Calculated properties

| compound | symmetry | case | functional | remark | result |
|---|---|---|---|---|---|
| Cl⁻ formation from gaseous GeClBr by electron-induced ion-pair dissociation, leaving GeBr⁺ | - | - | PBE0-D3(BJ)//ωB97X-D3(BJ) | not checked against measurements | thermochemical threshold energy at 0 K 7.85 eV |
| B11 CuTi | - | - | TASK | not checked against measurements | ballistic conductance per area (across the (001) plane) 0.466 ×10¹⁵ S/m²; ballistic conductance per area (across the (100) plane) 0.713 ×10¹⁵ S/m²; ballistic conductance per area (across the (110) plane) 0.683 ×10¹⁵ S/m²; ballistic conductance per area (across the (101) plane) 0.682 ×10¹⁵ S/m²; ballistic conductance per area (across the (111) plane) 0.666 ×10¹⁵ S/m²; ballistic conductance per area (mean over all planes) 0.642 ×10¹⁵ S/m² |
| an O vacancy near the interface of amorphous HfO2 on amorphous InGa3Zn2O8 | - | 5.5 Å into the amorphous HfO2 from interface 2, total charge 0, reaction: the O vacancy + H2 → 2 H on its cations | r²SCAN+rVV10 | one path at one site in one model; the H2 is bound to the site; may include a change elsewhere in the stack; not checked against measurements | energy of the final state relative to the neutral site alone and H2 in the gas -1.48 eV |
| Ga₉Ni₁₃ | C2/m | r2SCAN structure, axes b < c < a | LAK + Boltzmann transport with a constant relaxation time | the same calculation in r2SCAN missed its lab check on Hall coefficients for a constant mean free path | ordinary weak-field Hall coefficient at 295 K (negative if electron-like) (averaged over directions) 0.143 ×10⁻¹⁰ m³/C |
| clean Mo(110) | - | N atom (bonded to 3 C, and to Mo of the surface) of intact adsorbed NEt3, coverage 0.89 per nm² | r²SCAN ΔSCF on r²SCAN+rVV10 geometries | its lab check passed, but had no case like this | core-level N 1s binding energy (from the Fermi level, calibrated to one measured line) 400.12 eV |
| alpha-Al2O3 | R-3c | Au on Al's site, in its lowest form at each charge | hybrid DFT (HSE06) | the supercell may bias an open shell's anisotropy; not checked against measurements | transition level above the valence band top at a hydrostatic volume change of -1.5% (0/-1) 3.761 eV; transition level above the valence band top at a hydrostatic volume change of +1.5% (0/-1) 3.634 eV; transition level above the valence band top at -2% biaxial strain in the (001) plane (0/-1) 3.821 eV; transition level above the valence band top at +2% biaxial strain in the (001) plane (0/-1) 3.364 eV; transition level above the valence band top at -1% strain under uniaxial stress along [100] in the most favourable orientation (0/-1) 3.685 eV; transition level above the valence band top at +1% strain under uniaxial stress along [100] in the most favourable orientation (0/-1) 3.603 eV |
| ferroelectric LiTaO3 | R3c | interstitial Cl | hybrid DFT (HSE06) | a lower state may be missing; an unsure finite-size correction; the host's gap is unsure; the guest may have taken a host atom's site; this method missed its lab check | transition level above valence band (+5/+3) 0.97 eV; transition level below conduction band (+5/+3) 4.52 eV |
| monoclinic HfO2 | P21/c | W on Hf's site, charge +1, spin 1/2, about C1 symmetry, nucleus: O with 1 W at 2.08 Å and 3 Hf at 2.19 to 2.31 Å, 2.08 Å from the atom with the most spin, mean of 2 alike | PBEsol on HSE06 geometries | - | isotropic ¹⁷O hyperfine coupling a 1.26 MHz; axial ¹⁷O hyperfine coupling b (A∥ = a + 2b) -5.57 MHz; quadrupole coupling eQVzz/h of ¹⁷O -2.44 MHz; net spin on the atom (in its Voronoi cell) 0.043 electrons |
| gas-phase dissociative electron attachment e⁻ + MeSO3H → SO2(OH)⁻ + CH3 | - | parent molecule: methanesulfonic acid | CCSD(T)//ωB97X-D3(BJ) | not checked against measurements | thermochemical threshold energy at 0 K 0.03 eV |
| F⁻ formation from gaseous SiF₂I by electron-induced ion-pair dissociation, leaving SiFI⁺ | - | - | B2GP-PLYP-D3(BJ)//ωB97X-D3(BJ) | not checked against measurements | thermochemical threshold energy at 0 K 10.65 eV |
| gas-phase dissociative electron attachment e⁻ + Hf(iPr)(OMe)3 → Hf(OMe)3⁻ + iPr | - | - | ωB97M-V//ωB97X-D3(BJ) | not checked against measurements | thermochemical threshold energy at 0 K 2.66 eV |
| Sn₃PtBa | I4mm | r2SCAN structure | r²SCAN+SOC | - | mean Fermi velocity 7.47 ×10⁵ m/s |
| zinc-blende SiC | - | B interstitial, with the pure elements as reservoirs | hybrid DFT (HSE06) | a lower state may be missing; not checked against measurements | formation energy with Fermi level in mid gap 4.56 eV; most stable charge with Fermi level in mid gap 3 e; formation energy with Fermi level at valence band top (charge +3) 1.22 eV; formation energy with Fermi level at valence band top (charge +2) 2.62 eV; formation energy with Fermi level at valence band top (charge +1) 4.21 eV |
| h-BN | P63/mmc | vacancy of B next to interstitial H, at the measured lattice, charge -1, spin 1/2, about C2v symmetry, nucleus: N with 3 B at 1.43 to 1.47 Å, 2.45 Å from the atom with the most spin, mean of 2 alike | hybrid DFT (HSE06) | - | principal ¹⁴N hyperfine value (smallest in size) 5.79 MHz; principal ¹⁴N hyperfine value (middle in size) 5.83 MHz; principal ¹⁴N hyperfine value (largest in size) 9.73 MHz; core-polarization part of the isotropic ¹⁴N hyperfine coupling -1.10 MHz |
| amorphous InGaZnO_x (In/Ga/Zn molar ratio 2/2/1) | - | In atom (bonded to 6 O; to 4 O without the defect; 2.77 Å from the defect) at interstitial H (charge -1; as a hydroxyl; nearest metals Zn at 2.4 Å, Zn at 2.5 Å, In at 2.8 Å, In at 2.9 Å and In at 2.9 Å) | LAK on r²SCAN geometries | such values missed their lab check, which had only other elements; a learned potential made the glass; metals trap two of the electrons, and in HSE06 such forms are almost never as stable as charge +1; includes a lasting rearrangement of the glass | quadrupole coupling C_Q of ¹¹⁵In -338 MHz |
| Cu | Fm-3m | cleavage fracture on a (111) plane decorated with Sc_Cu substitutional defects, 4.52 Sc per nm² or 1 per 4 primitive cells of the plane, neutral cell, cut between atomic planes 2.06 Å apart | RPBE on rescaled r²SCAN geometries | the same calculation in r2SCAN missed its lab check | change in the relaxed work of separation per Sc atom (its segregation energy from the crystal to the new surface, negative if it embrittles) -0.48 eV; relative change in the relaxed work of separation (from the pure crystal's) -14.9 % |
| amorphous InGaZnO₄ | - | O atom (bonded to 1 In, 1 Ga and 2 Zn; 3.34 Å from the defect) at an O vacancy (charge +2; the missing O was bonded to 1 Ga and 2 Zn; nearest metals Zn at 2.3 Å, Zn at 3.0 Å, Ga at 3.4 Å, Zn at 3.5 Å and Ga at 3.6 Å) | HSE06 on r²SCAN geometries | such values missed their lab check; a learned potential made the glass; includes a lasting rearrangement of the glass | quadrupole coupling C_Q of ¹⁷O -2.57 MHz |
| Ni₃Mg₂P | R-3m | - | RPBE + Boltzmann transport | the same calculation in r2SCAN missed its lab check | phonon-limited resistivity at 373 K (along a) 38.3 μΩ cm; phonon-limited resistivity at 373 K (along c) 14.2 μΩ cm; phonon-limited resistivity at 373 K (averaged over directions) 24.5 μΩ cm |
| reaction RuH(CO)₂(g) → RuH(CO)(g) + CO(g) | - | - | CCSD(T)//ωB97X-D3(BJ) | not checked against measurements | bond dissociation energy at 0 K 1.57 eV |
| isolated system of one neutral nickel atom and one neutral cadmium atom | - | lowest electronic state found, relative to the separate atoms | scalar-relativistic r²SCAN | not checked against measurements | interaction energy (2.2 Å apart) -0.342 eV; interaction energy (2.4 Å apart) -0.655 eV |
| amorphous Ga-Zn oxide (Ga:Zn = 5:1) | - | O atom (bonded to 2 Ga and 1 Zn at 1.84 to 1.94 Å), defect-free, quenched sample 2 | LAK on r²SCAN geometries | such values missed their lab check; a learned potential made the glass | quadrupole coupling C_Q of ¹⁷O 3.77 MHz |
| transition state of the gas-phase silylation Mo(N(CH3)2)4 + SiH4 → Mo(N(CH3)2)3(SiH3) + HN(CH3)2 | - | singlet path | ωB97X-V | - | H-N distance (forming bond) 1.34 Å; H-N Mayer bond order (forming bond) 0.30 |
| cyclo-C(CH₂)CHCHCHCH_ads at the Ir(111) surface | - | - | optB88-vdW//rev-vdW-DF2 | the same calculation in rev-vdW-DF2 missed its lab check on binding energies | harmonic free energy of adsorption at 10 Pa (200 °C) -2.04 eV; harmonic free energy of adsorption at 10 Pa (300 °C) -1.74 eV; harmonic free energy of adsorption at 10 Pa (400 °C) -1.44 eV |
| diamond cubic Si | Fd-3m | S-vacancy complex, charge -1, spin 1/2, about Cs symmetry, nucleus: S with 3 Si at 2.31 Å, part of the defect, 3.76 Å from the atom with the most spin | hybrid DFT (HSE06) | sensitive to the k-mesh; rough, as it's sensitive to the k-mesh; the isotropic part lacks core polarization | isotropic ³³S hyperfine coupling a -1.13 MHz; axial ³³S hyperfine coupling b (A∥ = a + 2b) 0.22 MHz |